First-principles data

The (100) surface plane of YAgBi$_2$ in P4/nmm, No. 129 (outermost layer YAgBi$_2$, subsurface YAgBi$_2$) was studied in r2SCAN+rVV10, where its half the trace of the surface stress tensor (tensile positive) equals 1.0 N/m. Within DFT-HSE06, a F-for-Se substitution (F$_{\mathrm{Se}}$) in HgCdSeS in R3m, No. 160 is found to have a (0/+) charge transition level above the VBM of 0.69 eV and a (0/+) charge transition level below the CBM of 0.00 eV. A random alloy of Sc$_{0.5}$Ca$_{0.5}$Si in Cmcm, No. 63 was studied in DFT-r2SCAN, where its cell volume per atom equals 20.6 A^3/atom. The (010) surface plane of MgZrZn$_3$ in Cmcm, No. 63 (outermost layer Mg, subsurface Zn) was studied in DFT-r2SCAN, where its electron work function equals 3.73 eV. Within DFT-HSE06, the vacancy–H complex (Vac$_{\mathrm{Ti}}$–H$_{\mathrm{i}}$) in rutile TiO$_2$ in P4$_2$/mnm, No. 136 (remark: sensitive to the host's soft mode; the host may rearrange around v_Ti–H_i(+1); shallow levels aren't counted) is found to have a most positive stable net charge of 1 e. The (100) surface plane of Cd$_3$Zn$_2$TeSe$_4$ in Imm2, No. 44 (outermost layer Cd$_3$Zn$_2$TeSe$_4$, subsurface Cd$_3$Zn$_2$TeSe$_4$, from the bulk band edges) was studied in r2SCAN+rVV10, where its IP equals 5.42 eV. The (201) surface plane of SrCa$_3$Te$_4$ in Cmmm, No. 65 (outermost layer SrCa$_3$Te$_4$, subsurface SrCa$_3$Te$_4$, from the bulk band edges) was studied in DFT-HSE06, where its IP equals 4.88 eV. Interstitial H in Mg3ZnTe4 in P-43m was studied in DFT-HSE06, where its (-/+) charge transition level above the VBM equals 1.40 eV and its (-/+) charge transition level below the CBM equals 1.42 eV. Within DFT-HSE06, N on Se's site in BiAl2Se4 in P4/nnc is found to have a (-/+) charge transition level above the VBM of 0.67 eV and a (-/+) charge transition level below the CBM of 2.35 eV. Within r2SCAN+rVV10 with HSE06 band edges, a Ni-for-In substitution (Ni$_{\mathrm{In}}$) in AgIn$_3$P$_2$Se$_2$ in P$\bar{4}$m2, No. 115 (crystallographic site 1d, (x, y, z) = (0, 0, 0.5)) (remark: further charges may be stable) is found to have a number of unpaired electrons (q = -1) of 2. Sr$_2$RhCu in R3m, No. 160 was studied in r2SCAN+rVV10, where its energy of exfoliation equals 45.0 meV/Å², its exfoliation energy per atom equals 175 meV atom⁻¹, its N(E$_F$) of the monolayer equals 0.94 per eV per atom, its monolayer work function equals 2.82 eV and its monolayer thickness between outermost atomic centers equals 3.77 angstrom. Within DFT-r2SCAN, the (101) surface of HfMoSi in Pnma (ending in HfSi over Hf) is found to have a half the trace of the surface stress tensor (tensile positive) of 1.1 N/m. S vacancy in CaHfS3 in Pnma (site 4c at 0.47 0.25 0.62, in the growth that favours it most) was studied in r2SCAN with HSE06 band edges (remark: further charges may be stable), where its formation energy with the Fermi level at midgap equals 0.55 eV. Within DFT-r2SCAN, the (001) surface plane of PtP$_2$O$_6$ in Pmna, No. 53 (outermost layer half a layer of O, subsurface 2 O and PtP$_2$, from the bulk band edges) is found to have an EA of 4.92 eV. A Eu-for-Sr substitution (Eu$_{\mathrm{Sr}}$) in Sr$_2$ZnN$_2$ in I4/mmm, No. 139 was studied in r2SCAN with HSE06 band edges (remark: further charges may be stable), where its number of unpaired electrons (q = +1) equals 6 and its number of unpaired electrons (q = 0) equals 7. The (011) surface plane of CdAsP in I2$_1$2$_1$2$_1$, No. 24 (outermost layer half a layer of Cd, subsurface As, from the bulk band edges) was studied in DFT-HSE06, where its EA equals 3.19 eV.